DFT results

When Mo2Ta2CN3 in P3m1 is calculated with DFT-r2SCAN, the electronic density of states near the Fermi level (within about 0.2 eV) is 0.291 states/eV per atom. We ran PBE+D3(BJ) on WReSe2Te2 in P3m1 and found that its electronic density of states near the Fermi level (within about 0.2 eV) is 0.521 states/eV per atom. We ran PBE+rVV10L on ZrMoP2 in Imm2 (+1% uniaxial strain along [001]) and found that its electronic density of states near the Fermi level (within about 0.2 eV) is 0.292 states/eV per atom, its strain energy E_s is 0.895 meV atom⁻¹ and its uniaxial stress (+ tensile, − compressive) is 1.759 GPa. When L12 TaIr3 is calculated with DFT-PBEsol, the electronic density of states near the Fermi level (within about 0.2 eV) is 0.369 states/eV per atom and the mean Fermi speed is 6.014 10⁵ m/s. When CdNiPCl in I-4m2 is calculated with DFT-PBE, the electronic density of states near the Fermi level (within about 0.2 eV) is 0.657 states/eV per atom. We ran BLYP on a sheet of NaGaSSe and found that its electronic density of states near the Fermi level (within about 0.2 eV) is 1.429 states/eV per atom. We ran DFT-r2SCAN on alpha-Zr in P63/mmc and found that its electronic density of states near the Fermi level (within about 0.2 eV) is 0.851 states/eV per atom and its mean Fermi speed is 3.756 10⁵ m/s. We ran DFT-PBE on Si3C2 in Cm (-0.8% [010] uniaxial strain) and found that its electronic density of states near the Fermi level (within about 0.2 eV) is 0.152 states/eV per atom, its strain energy E_s is 0.758 meV atom⁻¹ and its uniaxial stress (+ tensile, − compressive) is -2.119 GPa. When Sc3Tl in Pm-3m is calculated with DFT-PBE, the electronic density of states near the Fermi level (within about 0.2 eV) is 2.023 states/eV per atom, the mean Fermi speed is 1.555 10⁵ m/s, the G_Hill is 27.53 GPa, the Hill Young's modulus E_H is 71.60 GPa, the elastic stiffness c11 is 88.73 GPa and the elastic stiffness c12 is 45.26 GPa. When AuCuSn2 in P-3m1 (+3% [0001] uniaxial strain) is calculated with LDA (VWN), the electronic density of states near the Fermi level (within about 0.2 eV) is 0.336 states/eV per atom and the mean Fermi speed is 10.99 10⁵ m/s. We ran DFT-r2SCAN on CaAgGe in P-62m ((0001) plane strained biaxially by +0.5%) and found that its electronic density of states near the Fermi level (within about 0.2 eV) is 0.499 states/eV per atom, its strain energy E_s is 0.367 meV atom⁻¹ and its avg. in-plane stress (+ = tension) is 0.551 GPa. We ran DFT-PBEsol on rocksalt VN in Fm-3m and found that its electronic density of states near the Fermi level (within about 0.2 eV) is 0.845 states/eV per atom.